Q: What does DFT (r2SCAN) give for Mg3IrPt2 [No. 65]?
A: The resistivity times mean free path along worst axis is 16.3 ×10⁻¹⁶ Ω m².

Task: estimate the DFT (r2SCAN) result for Sc4Rh5Ga [No. 123].
Answer: absorption of a small sphere in water (400 to 700 nm) 20 μm²/μm³ and absorption of a small sphere in water (700 to 1350 nm) 6.1 μm²/μm³

Q: What does DFT (r2SCAN) give for Ba2AuIn [No. 123]?
A: The volume is 35 Å³/atom.

Task: estimate the DFT (r2SCAN) result for TaVW4 [No. 123].
Answer: field gradient Vzz (Ta) 5.06 ×10²¹ V/m², field gradient's asymmetry (Ta) 0.00, quadrupole coupling size (Ta) 388 MHz, highest NQR line (Ta) 83.1 MHz, field gradient Vzz (V) -0.49 ×10²¹ V/m² and field gradient's asymmetry (V) 0.00

Task: estimate the r²SCAN+rVV10 result for InSbS [No. 12].
Answer: hole density of states mass 1.3 m_e, effective density of valence states at 300 K 3.5e+19 per cm³ and distance to the next valence band 0.51 eV

Task: estimate the DFT (r2SCAN) result for W6MoCr [No. 123].
Answer: electrons per atom (filled shells, W 5d) 4.9, band centre from the Fermi level (filled shells, W 5d) -3.16 eV, electrons per atom (filled shells, Mo 4d) 5.2, band centre from the Fermi level (filled shells, Mo 4d) -3.16 eV, electrons per atom (filled shells, Cr 3d) 5.1 and band centre from the Fermi level (filled shells, Cr 3d) -2.22 eV

Q: What does DFT (r2SCAN) give for TiTa2Sb [P42/mmc]?
A: The net magnetic moment is 0.0 μB/atom.

Task: estimate the DFT (r2SCAN) result for Co2RhPt [No. 123].
Answer: states at Fermi level with spin-orbit coupling 0.81 per eV per atom and cohesive energy with spin-orbit coupling 4.98 eV/atom

Task: estimate the hybrid DFT (HSE06) result for Tl5AuCl4 [I4/m].
Answer: calculated band gap 0.9 eV

Task: estimate the DFT (r2SCAN) result for BaNi6As2 [No. 123].
Answer: plasma frequency 3.03 eV, rms Fermi velocity 2.65 ×10⁵ m/s, resistivity times mean free path 17.1 ×10⁻¹⁶ Ω m², lowest plasma frequency 2.25 eV, highest plasma frequency 3.36 eV and resistivity times mean free path along best axis 13.4 ×10⁻¹⁶ Ω m²

Q: What does DFT (r2SCAN) give for VW2Cr3 [No. 123]?
A: The site moments (V) is -0.99 μB and the site moments (W) is -0.31 μB.

Task: estimate the DFT (r2SCAN) result for samarium oxide fluoride (SmOF) [No. 166].
Answer: bulk modulus 141 GPa

Q: What does DFT (r2SCAN) give for LaWGe3 [P63/mmc]?
A: The mean Bader basin volume (La) is 20.9 Å³, the mean Bader basin volume (W) is 17.7 Å³ and the mean Bader basin volume (Ge) is 20.1 Å³.

Q: What does r²SCAN+rVV10 shifted to the HSE06 gap give for SrAu2SiTe4 [No. 23]?
A: The calculated onset above band gap is 1.15 eV, the onset of direct absorption at 10 per μm is 2.25 eV, the direct absorption at 589 nm is 6.7 per μm and the efficiency of an ideal solar cell 0.5 μm thick by direct absorption is 6.3 %.

Q: What does r²SCAN+rVV10 shifted to the HSE06 gap give for Tl3NbSe2S2 [No. 42]?
A: The refractive index at 589 nm (along a) is 3.07, the refractive index at 589 nm (along b) is 3.13 and the refractive index at 589 nm (along c) is 3.11.

Task: estimate the DFT (r2SCAN) result for ScZrAg6 [No. 12].
Answer: interband ε2 (0.5 eV) 82, interband ε2 (0.75 eV) 52, interband ε2 (1 eV) 30, interband ε2 (1.25 eV) 18, interband ε2 (1.5 eV) 15 and interband ε2 (2 eV) 11